* β-Si3N4(10-10) surface bearing 4.5 NH2 and 4.5 NH per nm², with adsorbed CO, undissociated, 0.76 molecules/nm²: r2SCAN+rVV10 shortest nonbonded distance from C of the adsorbed species to H of the substrate surface 2.48 Å, largest C-O bond length change upon adsorption 0.001 Å
* SiHMe3 adsorbed on Si0.5Ge0.5(100), with OH on each dimer's Si and H on its Ge, on alternate sides of the row, undissociated, 0.82 molecules/nm²: r2SCAN+rVV10 (remark: one random arrangement of the alloy; at best metastable, as a reacted form is lower in r2SCAN+rVV10) shortest nonbonded distance from C of the adsorbed species to H of the substrate surface 2.41 Å